Within transition-state theory on optB88-vdW//r2SCAN+rVV10, the reaction C11H19O2* + H2 → Hthd + H* at a full inhibitor layer of 2,2,6,6-tetramethyl-3,5-heptanedione (enol) (bound by Hthd + NH2* → C11H19O2* + NH3; 1.7 per nm²) on NH2/NH-terminated amorphous Si3N4 (4.3 NH2/nm², 4.3 NH/nm²) (1.16 nm² cell, gas at 10 Pa) (remark: r2SCAN+rVV10 missed its lab check on layers' densities and losses; its edge-sharing tetrahedra may be unusually reactive; one patch of a glass that a learned potential made; the slab has a lower form) is found to have an Arrhenius desorption energy E_des of the gaseous product, T = 250 °C of 1.02 eV and a log10 k_des (k_des in s⁻¹) for the gaseous product at 250 °C of 8.4. The reaction Ru(CO)3(dmbd·H)* + H2 → RuH(CO)3* + dmbd·H2 on methylated amorphous SiO2 (a model of SiOCH), with 2.8 Si-CH3 and 1.4 OH per nm², carrying the product of O-H* + Ru(dmbd)(CO)3 → O-Ru(CO)3(dmbd·H)* (1.45 nm² cell, gas at 10 Pa) was studied in transition-state theory on rev-vdW-DF2//r2SCAN+rVV10 (remark: not checked against measurements; one patch of a glass that a learned potential made; the slab may have a lower form), where its Arrhenius desorption energy E_des of the gaseous product, T = 250 °C equals 0.63 eV and its log10 k_des (k_des in s⁻¹) for the gaseous product at 250 °C equals 11.2.